First-principles data

product complex (PC) for the ligand exchange WBr5(g) + SiH(CH3)3(g) → WHBr4(g) + SiBr(CH3)3(g), spin doublet by r²SCAN-D4//ωB97X-D3(BJ) (remark: not checked against measurements; strong spin-orbit coupling is left out) => ΔH_298 with respect to the isolated reactants -52.3 kJ mol⁻¹
product complex of the gas-phase ligand exchange Ir(Me-amd)(CO)2 + Zn(C2H5)2 → Ir(C2H5)(CO)2 + Zn(Me-amd)(C2H5), singlet; Me-amd: N,N'-dimethylacetamidinate by PW6B95-D3(BJ)//ωB97X-D3(BJ) (remark: not checked against measurements) => ΔH_298 with respect to the isolated reactants -115.9 kJ mol⁻¹
the product complex of the gas-phase silylation Sc(Me-amd)Cp2 + SiH4 → Sc(SiH3)Cp2 + HMe-amd, singlet; HMe-amd: N,N'-dimethylacetamidine, Me-amd: N,N'-dimethylacetamidinate by r²SCAN-D4//ωB97X-D3(BJ) (remark: not checked against measurements) => ΔH_298 with respect to the isolated reactants 57.9 kJ mol⁻¹
product complex (PC) for the ligand exchange VCl4(g) + AlH(CH3)2(g) → VHCl3(g) + Al(CH3)2Cl(g), spin doublet by ωB97M-V//ωB97X-D3(BJ) (remark: not checked against measurements) => ΔH_298 with respect to the isolated reactants -136.6 kJ mol⁻¹
reactant complex of the gas-phase reaction Mo(MeCp)(CO)(NO) + Si(OH)3(Si(OH)3) → Mo(Si(OH)3)2(MeCp)(CO)(NO), singlet; second reactant: a molecular model of an oxygen vacancy, which is an Si-Si bond; surface modeled: silica by PW6B95-D3(BJ)//ωB97X-D3(BJ) (remark: not checked against measurements) => ΔH_298 with respect to the isolated reactants -134.4 kJ mol⁻¹
reactant complex of the gas-phase reaction CoCp2 + Si(OCH3)(OSiH3)3 → Co(CH3O)Cp + Si(OSiH3)3(cyclo[CHCHCHCHCH]), doublet; second reactant: a molecular model of a methoxy group; surface modeled: silica by PBE0-D3(BJ)//ωB97X-D3(BJ) (remark: not checked against measurements) => ΔH_298 with respect to the isolated reactants -22.4 kJ mol⁻¹
gas-phase adduct of W(CO)5 with H2S preceding oxidative addition to form WH(SH)(CO)5, singlet state by PW6B95-D3(BJ)//ωB97X-D3(BJ) (remark: not checked against measurements) => ΔH_298 with respect to the isolated reactants -108.4 kJ mol⁻¹
association complex formed by InF3 and BBr3 in the gas phase before they exchange ligands to yield InBrF2 and BBr2F, singlet state by r²SCAN-D4//ωB97X-D3(BJ) (remark: not checked against measurements) => ΔH_298 with respect to the isolated reactants -49.0 kJ mol⁻¹